Simulation summary

DFT-HSE06 predicts that monoclinic Y(SeO$_{3}$)F in P2$_{1}$/m, #11 has a calculated energy band gap of 5.49 eV.

r²SCAN+U+rVV10 gives Br6 K2 Rb1 Ti1 in P1 a m(Ti) of 0.89 μ_B.

r²SCAN+rVV10 gives C12H18BrN4O3Re in P-1 a m$_{e}$* (13° from [111]) of 6.8 m_e, a m$_{e}$* (18° from [10$\bar{1}$]) of 8.9 m_e and a m$_{e}$* (22° from [1$\bar{1}$1]) of 15 m_e.

DFT-r2SCAN gives Zr2Ti3Rh in R-3m a plasma energy ħω_p of 3.03 eV, a root-mean-square Fermi velocity of 2.43 ×10⁵ m/s, an interconnect figure of merit ρλ of 14.1 ×10⁻¹⁶ Ω m², a plasma frequency along the direction where it is lowest of 2.86 eV, a largest intraband plasma frequency of 3.34 eV and a figure of merit ρλ along the optimal transport axis of 12.4 ×10⁻¹⁶ Ω m².

DFT-r2SCAN gives orthorhombic NbRuRhAu in Pmmm, #47 a mean atomic volume of 15.2 Å³/atom.

DFT-r2SCAN gives tetragonal Pt$_{5}$SiAs in P4/mmm, #123 a heat of formation of -0.31 eV atom⁻¹.

r²SCAN+rVV10 gives monoclinic Cd$_{2}$As$_{3}$At in C2/c, #15 an E above hull of 0.0 meV atom⁻¹, a calculated density of 6.75 g/cm³ and a DFT+SOC formation energy of -0.216 eV atom⁻¹.

DFT-r2SCAN gives rhombohedral ScZr$_{2}$Ir$_{4}$Zn in R$\bar{3}$m, #166 a plasma energy ħω_p of 4.03 eV, a root-mean-square Fermi velocity of 5.00 ×10⁵ m/s, an interconnect figure of merit ρλ of 16.2 ×10⁻¹⁶ Ω m², a plasma frequency along the direction where it is lowest of 4.02 eV, a largest intraband plasma frequency of 4.03 eV and a figure of merit ρλ along the optimal transport axis of 16.0 ×10⁻¹⁶ Ω m².